Computed values

formula, case, theory, remark, result
elementary step Nb(CH3O)* → Nb* + CH3O* on the Si-terminated NbSi2(10-12) slab, -, optB88-vdW//rev-vdW-DF2, this method puts whole depositions too far uphill; the surface itself rearranges, energy of reaction with all species adsorbed separately 0.52 eV
the gas-phase abstraction Ru(cymene)(chd) + H → Ru(cyclo[C(C(CH3)2)CHCHC(CH3)CHCH])(chd) + H2, "chd: 1,3-cyclohexadiene, cymene: p-cymene", r2SCAN-D4//ωB97X-D3(BJ), the same calculation in ωB97M-V missed its lab check on transition metals' reaction enthalpies, reaction enthalpy ΔHr (298 K) -87.5 kJ mol⁻¹
gaseous AlMe(NMe2)⁺, "singlet, cation of: (dimethylamido)(methyl)aluminium", ωB97X-D3(BJ), -, ZPE correction 3.242 eV
non-polar orthorhombic (Pbcn) HfO2 with N on 9.38% of the anion sites and compensating vacancies on 4.69% of the O sites, "no external stress, supercell composition Hf32O55N6", HSE06 on r2SCAN+rVV10 geometries, not checked against measurements, "shift of the highest occupied level from its position in the polar Pca2_1 phase, using anion alignment 0.12 eV; ΔEC relative to the polar Pca21 phase (aligned at the anions) -0.72 eV"
the aqueous cleavage of the Si-O bond of Si(OH)3-OH by HF with H3O⁺, "3 further explicit waters, etchant at 1 mol/L, its parts already together, an alternative to the lowest path found, associative path", r2SCAN-D4/SMD//B3LYP-D4, this method missed its lab check, activation free energy at 25 °C (largest rise from the reactants or any earlier minimum) 57.3 kJ mol⁻¹
an isolated pair of neutral Ge and Kr atoms, "lowest electronic state found, spin-unrestricted", scalar-relativistic r2SCAN, -, net number of unpaired spins at a separation of 0.25 Å 2; net number of unpaired spins at a separation of 0.3 Å 0.00; net number of unpaired spins at a separation of 0.35 Å 0.00; net number of unpaired spins at a separation of 0.4 Å 0.00; net number of unpaired spins at a separation of 0.45 Å 0.00; net number of unpaired spins at a separation of 0.5 Å 0.00
"H–Si(100)-2×1 (two H per dimer, one on each Si)", "ordered monolayer of the alkene C8H7F9 (Si-H* + R-CH=CH2 → Si-CH2CH2R*, R = 1H,1H,2H,2H-perfluorohexyl), surface density 2.26 molecules per nm², 2 in each cell", r2SCAN+rVV10 on rev-vdW-DF2 geometries, not checked against measurements, monolayer formation energy per molecule from the uncoated substrate and the vapor (negative values favorable) -2.01 eV
amorphous Al2O3 surface bearing 7.2 OH groups per nm², "bis(ethylcyclopentadienyl)ruthenium adsorbed on a full inhibitor layer of (dimethylamino)trimethylsilane (bound by SiMe3(NMe2) + H* → SiC3H9* + C2H7N; 2.7 per nm²), less one molecule per cell,, 1.11 nm² surface unit cell", transition-state theory on optB88-vdW//r2SCAN+rVV10, not checked against measurements; one patch of a glass that a learned potential made; the slab has a lower form; with estimated vibrations, Arrhenius desorption activation energy of the intact molecule at 250 °C 1.10 eV; log10 k_des (k_des in s⁻¹) for desorption of the intact molecule at 150 °C 5.1; log10 k_des (k_des in s⁻¹) for desorption of the intact molecule at 250 °C 7.6; log10 k_des (k_des in s⁻¹) for desorption of the intact molecule at 350 °C 9.3